First-principles data

Formula	Case	Theory	Remark	Result
SiOCH, modeled as methylated amorphous SiO2 with 2.8 Si-CH3 and 1.4 OH per nm²	reaction O-H* + MoCl5 → O-MoCl4* + HCl at a full inhibitor layer of bis(dimethylamino)dimethylsilane (bound by SiMe2(NMe2)2 + H* → SiC4H12N* + C2H7N; 0.7 per nm²), 1.45 nm² cell, gas at 10 Pa	transition-state theory on HSE06-D3(BJ)//r2SCAN+rVV10	not checked against measurements; its electronic state is in doubt; one patch of a glass that a learned potential made; the adsorbed precursor is ionized, so this holds only at about one per cell; the slab may have a lower form; with estimated vibrations	log10 of the net rate per site in s⁻¹, ignoring competing reactions (250 °C) -16.6; log10 of the net rate per site in s⁻¹, ignoring competing reactions (400 °C) -13.2; log10 of the net rate per site in s⁻¹, ignoring competing reactions (550 °C) -10.9
a-HfO2 (6.7 OH/nm²)	reaction O-H* + Hf(MeCp)2Me2 → O-Hf(MeCp)2Me* + CH4 (Hf(MeCp)2Me2 = dimethylbis(methylcyclopentadienyl)hafnium) at a full inhibitor layer of butanethiol (bound by BuSH + OH* → C4H9S* + H2O; 3.3 per nm²), less one molecule per cell,, 1.19 nm² cell, gas at 10 Pa	transition-state theory on rev-vdW-DF2//r2SCAN+rVV10	not checked against measurements; one patch of a glass that a learned potential made; with estimated vibrations	log10 of the net rate per site in s⁻¹, ignoring competing reactions (150 °C) 0.8; log10 of the net rate per site in s⁻¹, ignoring competing reactions (250 °C) 0.1; log10 of the net rate per site in s⁻¹, ignoring competing reactions (350 °C) -0.4
β-Si3N4(0001) surface terminated with 6.0 OH nm⁻² and 6.0 NH nm⁻²	reaction MoO2Br2 → MoO2Br2(HO)* (in which the surface's Si-O bond parts, with what it took from the surface in brackets), 1.50 nm² cell, gas at 10 Pa	transition-state theory on optB88-vdW//r2SCAN+rVV10	r2SCAN+rVV10 missed its lab check on sticking probabilities; the product can fall back, so it assumes a further step that takes 1 s; the slab has a lower form; with estimated vibrations	log10 of the net rate per site in s⁻¹, ignoring competing reactions (150 °C) -8.8; log10 of the net rate per site in s⁻¹, ignoring competing reactions (250 °C) -7.8; log10 of the net rate per site in s⁻¹, ignoring competing reactions (350 °C) -8.6; log10 of the net rate per site in s⁻¹, ignoring competing reactions (450 °C) -9.3
a-Al2O3 (7.2 OH/nm²)	reaction O-H* + MoO2Cl2 → O-MoO2Cl* + HCl at a full inhibitor layer of CF3COOH (bound by CF3COOH + OH* → C2O2F3* + H2O; 3.6 per nm²), less one molecule per cell,, 1.11 nm² cell, gas at 10 Pa	transition-state theory on HSE06-D3(BJ)//r2SCAN+rVV10	not checked against measurements; one patch of a glass that a learned potential made; the slab has a lower form; with estimated vibrations	log10 of the net rate per site in s⁻¹, ignoring competing reactions (250 °C) 2.4; log10 of the net rate per site in s⁻¹, ignoring competing reactions (400 °C) 1.5; log10 of the net rate per site in s⁻¹, ignoring competing reactions (550 °C) 1.0
bare Ru(0001) slab	reaction Ru(EtCp)2 → C14H17Ru* + H* (by C-H scission; Ru(EtCp)2 = bis(ethylcyclopentadienyl)ruthenium) at a full inhibitor layer of 3-hexyne (bound by hexyne → C6H9* + ½ H2; 3.2 per nm²), 1.57 nm² cell, gas at 10 Pa	transition-state theory on optB88-vdW//r2SCAN+rVV10	not checked against measurements; an unconfirmed saddle; assumes that the H is carried off; with estimated vibrations	log10 of the net rate per site in s⁻¹, ignoring competing reactions (150 °C) -13.1; log10 of the net rate per site in s⁻¹, ignoring competing reactions (250 °C) -10.9; log10 of the net rate per site in s⁻¹, ignoring competing reactions (350 °C) -9.4
bare W(110) slab	reaction [C2H3O2]* + Mo(NtBu)2(NMe2)2 → NMe2* + [C2H3O2]Mo(NtBu)2(NMe2)* (Mo(NtBu)2(NMe2)2 = bis(tert-butylimido)bis(dimethylamido)molybdenum) at a full inhibitor layer of acetic acid (bound by AcOH → C2H3O2* + ½ H2; 7.4 per nm²), less one molecule per cell,, 1.48 nm² cell, gas at 10 Pa	transition-state theory on r2SCAN+rVV10	not checked against measurements; from a constrained structure, not a true saddle; the final products' energy is unknown; with estimated vibrations	log10 of the net rate per site in s⁻¹, ignoring competing reactions (150 °C) -58.3; log10 of the net rate per site in s⁻¹, ignoring competing reactions (250 °C) -48.4; log10 of the net rate per site in s⁻¹, ignoring competing reactions (350 °C) -41.7